MGGAC run on In2Sb2S3Te3 (Pm), sheet, 2 layers (remark: doubtful) finished: work function = 5.35 eV